## orthorhombic Zr$_2$O (#74)
r2SCAN meta-GGA results
calculated band-gap energy: 0.00 eV

## hexagonal La$_4$Al$_3$ (#191)
r2SCAN meta-GGA results
calculated band-gap energy: 0.00 eV

## YCo2B2 (I4/mmm)
DFT (PBEsol) results
calculated band-gap energy: 0.00 eV

## gallium mononitride
r2SCAN meta-GGA results
calculated band-gap energy: 2.35 eV
observed: band gap = 3.44 eV (hexagonal, 298 K)

## orthorhombic CsSb$_2$I$_7$ (#42)
HSE06 hybrid DFT results
calculated band-gap energy: 1.20 eV

## Mo2Re (P-3m1)
r2SCAN+rVV10 results
calculated band-gap energy: 0.00 eV
observed: Mo2Re (phase not stated): band gap = 0 eV (a metal, no gap)

## cubic Si$_{27}$As$_4$ (#217)
r2SCANh results
calculated band-gap energy: 1.14 eV

## Ca3Mg(CO3)4 (P21)
r2SCAN meta-GGA results
calculated band-gap energy: 4.80 eV

## rhombohedral Sr$_{11}$O$_9$ (#166)
r2SCAN+rVV10 results
calculated band-gap energy: 0.00 eV

## tetragonal MgAlON (#109)
r2SCANh results
calculated band-gap energy: 5.81 eV

## orthorhombic BaNd$_2$MnSeS$_4$ (#62)
r2SCAN meta-GGA results
remark: 4f levels left out
calculated band-gap energy: 1.19 eV

## tetragonal La$_3$AlCO$_4$ (#129)
HSE06 hybrid DFT results
calculated band-gap energy: 0.64 eV

## monoclinic BeCo$_2$N$_2$ (#6)
r2SCAN meta-GGA results
calculated band-gap energy: 0.29 eV

## orthorhombic La$_3$Ti$_2$Ge$_2$Si$_2$N$_{11}$ (#32)
r2SCAN meta-GGA results
calculated band-gap energy: 2.86 eV

## NaHTe (P21/m)
r2SCAN+rVV10 results
calculated band-gap energy: 2.38 eV

## BiHfSbO4S (P21/c)
HSE06 hybrid DFT results
calculated band-gap energy: 1.96 eV

## alphaII-oxovanadium(V) phosphate
HSE06 hybrid DFT results
calculated band-gap energy: 3.65 eV

## Zn2TeSe (R3m)
DD-RSH-CAM with spin-orbit coupling results
calculated band-gap energy: 1.70 eV
observed: ZnSe0.5Te0.5 (alloy, F-43m): band gap = 2.12 eV

## Cs3InSb2 (Ibam)
HSE06 hybrid DFT results
calculated band-gap energy: 1.25 eV

## LaY3Rh3PtSbTe3 (R3m)
HSE06 hybrid DFT results
calculated band-gap energy: 0.82 eV

## rhombohedral (NH$_4$)$_6$Zn$_6$RhF$_{21}$ (#148)
evGW0 results
calculated band-gap energy: 6.38 eV

## rhombohedral Li$_5$Si$_3$ (#166)
r2SCAN meta-GGA results
calculated band-gap energy: 0.00 eV

## monoclinic Sr$_2$AlSiBO$_7$ (#4)
r2SCAN meta-GGA results
calculated band-gap energy: 5.08 eV

## Mg2AsN3 (Cmc21)
HSE06 hybrid DFT results
calculated band-gap energy: 4.16 eV